crystal  space group  system  theory  remark  result
CoNiFeCu  Pmm2  +3% biaxial strain in the (001) plane, other dimensions held  EAM (force field)  -  energy relative to the unstrained structure 18.88 meV/atom; direction-averaged in-plane stress σip (positive for tension) 8.301 GPa
monoclinic In8Al2P8BiSb  Pm  (010) biaxial strain, ε∥ = +2%, ε⊥ = 0  PET-OMat-S (machine-learned potential)  -  energy relative to the unstrained structure 8.710 meV/atom; direction-averaged in-plane stress σip (positive for tension) 2.389 GPa
orthorhombic IrIn2BiO8  Cmmm  +1.6% (001) biaxial strain  DFT-r2SCAN  doubtful  energy relative to the unstrained structure 4.965 meV/atom
monoclinic La2Zr2O7 (lanthanum zirconate)  C2/m  +3% (001) biaxial strain  DFT-PBEsol  -  energy relative to the unstrained structure 14.32 meV/atom; direction-averaged in-plane stress σip (positive for tension) 4.263 GPa